First-principles data

r²SCAN predicts that KNaEuNbO<sub>5</sub> in No. 129 (at 300 kelvin) has a phonon frequency below which 50% of the heat is carried of 48 cm^-1 and a phonon frequency below which 90% of the heat is carried of 252 cm^-1.

r²SCAN predicts that monoclinic ZnP<sub>2</sub> (at 300 kelvin) has a phonon frequency below which 50% of the heat is carried of 47 cm^-1 and a phonon frequency below which 90% of the heat is carried of 84 cm^-1.